First-principles data

HSE06 on r2SCAN geometries run on a-InGaZnO₄ cooled at a rate of 3 × 10¹² K/s, O atom (bonded to 3 In and 1 Zn; 3.38 Å from the defect) at an O vacancy (charge 0; the missing O was bonded to 1 In, 1 Ga and 1 Zn; nearest metals Zn at 1.5 Å, In at 1.6 Å, Ga at 2.6 Å, Ga at 3.3 Å and In at 3.7 Å) (remark: such values missed their lab check; a learned potential made the glass) finished: C_Q (e²qQ/h) of ¹⁷O = -2.29 MHz
LAK on r2SCAN geometries run on amorphous In-Ga-Zn-O (In:Ga:Zn = 1:4:1), O atom (bonded to 1 In, 2 Ga and 1 Zn at 1.97 to 2.31 Å), undefected host, quenched structure no. 4 (remark: such values missed their lab check; a learned potential made the glass) finished: C_Q (e²qQ/h) of ¹⁷O = 3.09 MHz
r2SCAN run on amorphous In-Ga-Zn-O (In:Ga:Zn = 3:2:1), O atom (bonded to 3 In and 1 Zn; 3.91 Å from the defect) at an O vacancy holding one H (charge +1; as H on metal; the missing O was bonded to 1 In, 1 Ga and 2 Zn; nearest metals Ga at 1.9 Å, Zn at 2.3 Å, In at 2.5 Å, Zn at 2.6 Å and Ga at 3.2 Å) (remark: such values missed their lab check; a learned potential made the glass; includes a lasting rearrangement of the glass) finished: C_Q (e²qQ/h) of ¹⁷O = -3.54 MHz, η (EFG) = 0.46
HSE06 on r2SCAN geometries run on indium zinc oxide (amorphous, 1 In per 1 Zn), O atom (bonded to 1 In and 3 Zn; 3.20 Å from the defect) at an O vacancy holding one H (charge -1; as H on metal; the missing O was bonded to 1 In and 2 Zn; nearest metals Zn at 1.7 Å, Zn at 1.9 Å, In at 2.1 Å, Zn at 3.3 Å and Zn at 3.5 Å) (remark: such values missed their lab check; a learned potential made the glass; it may ionize in a larger cell; metals trap two of the electrons, and in HSE06 such forms are almost never as stable as charge +1; the sign means little, as η is near 1) finished: C_Q (e²qQ/h) of ¹⁷O = 2.10 MHz
r2SCAN with semicore states run on amorphous In-Ga-Zn oxide (In:Ga:Zn = 5:1:6), O atom (bonded to 1 In and 3 Zn at 1.98 to 2.11 Å), defect-free, quenched sample 6 (remark: such values missed their lab check; a learned potential made the glass) finished: C_Q (e²qQ/h) of ¹⁷O = -3.13 MHz
r2SCAN run on indium gallium oxide (amorphous, 3 In per 1 Ga), O atom (of a hydroxyl; neighbours In at 2.21 Å (which has 5 O), In at 2.22 Å (4 O); H at 0.987 Å; 0.99 Å from the defect) at interstitial H (charge -1; as a hydroxyl; nearest metals In at 2.5 Å, In at 2.6 Å, In at 2.8 Å, In at 3.0 Å and In at 3.3 Å) (remark: such values missed their lab check; a learned potential made the glass; it may ionize in a larger cell; metals trap two of the electrons, and in HSE06 such forms are almost never as stable as charge +1) finished: C_Q (e²qQ/h) of ¹⁷O = -4.51 MHz, η (EFG) = 0.72
LAK on r2SCAN geometries run on amorphous In-Ga-Zn oxide (In:Ga:Zn = 3:1:2), O atom (bonded to 2 In and 2 Zn; 3.30 Å from the defect) at an O vacancy (charge 0; the missing O was bonded to 1 In and 2 Zn; nearest metals Zn at 1.7 Å, Zn at 1.8 Å, In at 1.8 Å, In at 3.2 Å and Ga at 3.5 Å) (remark: such values missed their lab check; a learned potential made the glass) finished: C_Q (e²qQ/h) of ¹⁷O = 2.55 MHz
LAK on r2SCAN geometries run on indium gallium oxide (amorphous, 1 In per 5 Ga), O atom (bonded to 1 In and 2 Ga; 3.76 Å from the defect) at an O vacancy holding one H (charge -1; as H on metal; the missing O was bonded to 1 In and 2 Ga; nearest metals Ga at 1.3 Å, Ga at 1.8 Å, In at 2.4 Å, Ga at 3.1 Å and Ga at 3.6 Å) (remark: such values missed their lab check; a learned potential made the glass; the structure isn't a minimum in HSE06; it may ionize in a larger cell; metals trap two of the electrons, and in HSE06 such forms are almost never as stable as charge +1) finished: C_Q (e²qQ/h) of ¹⁷O = 4.22 MHz
LAK on r2SCAN geometries run on amorphous In-Ga-Zn-O (In:Ga:Zn = 3:1:1), O atom (bonded to 3 In and 1 Zn at 1.99 to 2.21 Å), undefected host, quenched structure no. 7 (remark: such values missed their lab check; a learned potential made the glass) finished: C_Q (e²qQ/h) of ¹⁷O = -1.62 MHz
r2SCAN with semicore states run on amorphous-phase In₂O₃, O atom (bonded to 4 In at 2.12 to 2.17 Å), undefected host, quenched structure no. 6 (remark: such values missed their lab check; a learned potential made the glass; the sign means little, as η is near 1) finished: C_Q (e²qQ/h) of ¹⁷O = -1.72 MHz
HSE06 on r2SCAN geometries run on amorphous In-Ga-Zn-O (In:Ga:Zn = 4:1:1), O atom (bonded to 3 In; 2.78 Å from the defect) at interstitial H (charge -1; as a hydroxyl; nearest metals In at 2.6 Å, In at 2.6 Å, In at 2.7 Å, Ga at 3.1 Å and In at 3.1 Å) (remark: such values missed their lab check; a learned potential made the glass; metals trap two of the electrons, and in HSE06 such forms are almost never as stable as charge +1; includes a lasting rearrangement of the glass) finished: C_Q (e²qQ/h) of ¹⁷O = 4.91 MHz
HSE06 on r2SCAN geometries run on amorphous Ga-Zn oxide (Ga:Zn = 1:1), O atom (bonded to 2 Ga and 1 Zn; to 3 Ga without the defect; 3.99 Å from the defect) at interstitial H (charge -1; as a hydroxyl; nearest metals Zn at 2.2 Å, Zn at 2.3 Å, Zn at 2.4 Å, Zn at 2.5 Å and Zn at 2.8 Å) (remark: such values missed their lab check; a learned potential made the glass; metals trap two of the electrons; includes a lasting rearrangement of the glass) finished: C_Q (e²qQ/h) of ¹⁷O = -4.56 MHz
r2SCAN run on amorphous Ga-Zn oxide (Ga:Zn = 1:2), O atom (bonded to 1 Ga and 2 Zn; 3.87 Å from the defect) at an O vacancy holding one H (charge -1; as H on metal; the missing O was bonded to 1 Ga and 2 Zn; nearest metals Zn at 1.4 Å, Ga at 1.6 Å, Zn at 2.3 Å, Zn at 3.2 Å and Zn at 3.3 Å) (remark: such values missed their lab check; a learned potential made the glass; metals trap two of the electrons, and in HSE06 such forms are almost never as stable as charge +1) finished: C_Q (e²qQ/h) of ¹⁷O = 5.03 MHz, η (EFG) = 0.37
r2SCAN run on gallium zinc oxide (amorphous, 2 Ga per 1 Zn), O atom (bonded to 3 Ga; 2.64 Å from the defect) at an O vacancy holding one H (charge +1; as H on metal; the missing O was bonded to 2 Ga and 1 Zn; nearest metals Ga at 1.6 Å, Zn at 2.4 Å, Ga at 2.4 Å, Ga at 3.1 Å and Ga at 3.1 Å) (remark: such values missed their lab check; a learned potential made the glass) finished: C_Q (e²qQ/h) of ¹⁷O = 4.91 MHz, η (EFG) = 0.44
HSE06 on r2SCAN geometries run on amorphous-phase Ga₂O₃, O atom (bonded to 3 Ga; 2.58 Å from the defect) at interstitial H (charge -1; as H on metal; nearest metals Ga at 1.6 Å, Ga at 1.8 Å, Ga at 2.8 Å, Ga at 2.9 Å and Ga at 3.0 Å) (remark: such values missed their lab check; a learned potential made the glass; usually not the lowest form at this charge) finished: C_Q (e²qQ/h) of ¹⁷O = 6.53 MHz
r2SCAN run on indium gallium oxide (amorphous, 1 In per 1 Ga), O atom (bonded to 3 In; 3.09 Å from the defect) at an O vacancy (charge 0; the missing O was bonded to 3 In and 1 Ga; nearest metals Ga at 1.6 Å, In at 2.1 Å, In at 2.3 Å, In at 2.6 Å and In at 3.2 Å) (remark: such values missed their lab check; a learned potential made the glass) finished: C_Q (e²qQ/h) of ¹⁷O = 6.16 MHz, η (EFG) = 0.37
LAK on r2SCAN geometries run on amorphous In-Ga-Zn-O (In:Ga:Zn = 1:3:6), O atom (bonded to 1 Ga and 3 Zn; 2.88 Å from the defect) at an O vacancy (charge +2; the missing O was bonded to 1 Ga and 3 Zn; nearest metals Zn at 2.3 Å, Zn at 2.5 Å, Zn at 2.6 Å, Ga at 2.8 Å and Zn at 3.2 Å) (remark: such values missed their lab check; a learned potential made the glass; includes a lasting rearrangement of the glass) finished: C_Q (e²qQ/h) of ¹⁷O = -1.00 MHz
LAK on r2SCAN geometries run on gallium zinc oxide (amorphous, 1 Ga per 5 Zn), O atom (bonded to 4 Zn at 1.96 to 2.03 Å) (the higher in coupling of 2 such), undefected host, quenched structure no. 3 (remark: such values missed their lab check; a learned potential made the glass) finished: C_Q (e²qQ/h) of ¹⁷O = 2.59 MHz
LAK on r2SCAN geometries run on amorphous In-Zn oxide (In:Zn = 1:2), O atom (bonded to 1 In and 3 Zn; 2.67 Å from the defect) at an O vacancy holding one H (charge -1; as H on metal; the missing O was bonded to 2 In and 2 Zn; nearest metals In at 1.9 Å, Zn at 2.1 Å, Zn at 2.1 Å, In at 2.2 Å and Zn at 3.5 Å) (remark: such values missed their lab check; a learned potential made the glass; it may ionize in a larger cell; metals trap two of the electrons, and in HSE06 such forms are almost never as stable as charge +1) finished: C_Q (e²qQ/h) of ¹⁷O = -4.03 MHz
LAK on r2SCAN geometries run on amorphous In-Ga-Zn oxide (In:Ga:Zn = 10:1:1), O atom (bonded to 3 In and 1 Zn at 2.01 to 2.20 Å), defect-free, quenched sample 6 (remark: such values missed their lab check; a learned potential made the glass) finished: C_Q (e²qQ/h) of ¹⁷O = 4.63 MHz
LAK on r2SCAN geometries run on gallium zinc oxide (amorphous, 5 Ga per 1 Zn), O atom (bonded to 3 Ga; 2.86 Å from the defect) at an O vacancy holding one H (charge +1; as H on metal; the missing O was bonded to 2 Ga and 1 Zn; nearest metals Ga at 1.6 Å, Zn at 2.3 Å, Ga at 2.8 Å, Ga at 2.8 Å and Ga at 3.2 Å) (remark: such values missed their lab check; a learned potential made the glass) finished: C_Q (e²qQ/h) of ¹⁷O = 5.70 MHz
LAK on r2SCAN geometries run on amorphous In-Ga-Zn-O (In:Ga:Zn = 2:1:2), O atom (neighbours In at 2.09 Å (which has 4 O), In at 2.12 Å (5 O), Zn at 2.17 Å (4 O), In at 2.18 Å (5 O); 2.32 Å from the defect) at an O vacancy (charge +2; the missing O was bonded to 2 In, 1 Ga and 1 Zn; nearest metals Ga at 2.1 Å, Zn at 2.4 Å, In at 2.4 Å, In at 2.7 Å and Ga at 3.0 Å) (remark: such values missed their lab check; a learned potential made the glass; includes a lasting rearrangement of the glass) finished: C_Q (e²qQ/h) of ¹⁷O = 1.27 MHz, η (EFG) = 0.78
LAK on r2SCAN geometries run on amorphous In-Ga-Zn-O (In:Ga:Zn = 2:3:1), O atom (bonded to 2 In and 1 Ga; 3.09 Å from the defect) at an O vacancy (charge +2; the missing O was bonded to 2 In and 2 Ga; nearest metals Ga at 2.4 Å, In at 2.5 Å, Ga at 2.6 Å, In at 2.9 Å and In at 3.6 Å) (remark: such values missed their lab check; a learned potential made the glass) finished: C_Q (e²qQ/h) of ¹⁷O = 4.07 MHz
LAK on r2SCAN geometries run on amorphous In-Ga-Zn oxide (In:Ga:Zn = 1:2:1), O atom (bonded to 1 In, 1 Ga and 2 Zn at 1.92 to 2.19 Å), defect-free, quenched sample 5 (remark: such values missed their lab check; a learned potential made the glass) finished: C_Q (e²qQ/h) of ¹⁷O = 1.27 MHz